Calculated properties

Zn(iPr-amd)(C2H5) adsorbed on Cu(111), iPr-amd: N,N'-diisopropylacetamidinate | RPBE//rev-vdW-DF2 (remark: the same calculation in rev-vdW-DF2 missed its lab check; some starts fell apart, so it may be short-lived) | energy of adsorption (negative = exothermic): 0.94 eV | E_f (vs. Zn(s), CH4(g), NH3(g), H2(g)): 11.34 eV
W(NtBu)2(NMe2)2 adsorbed on hydroxylated hexagonal La2O3(0001), with 10.0 OH per nm², molecular adsorption, coverage 0.83 nm⁻² | RPBE-D3//r2SCAN+rVV10 (remark: not checked against measurements; one of several forms of this termination; the surface is metastable, as it has a lower form; a bond of the surface opens) | adsorption energy, defined as E(adsorbate/surface) − E(surface) − E(free adsorbate): -1.42 eV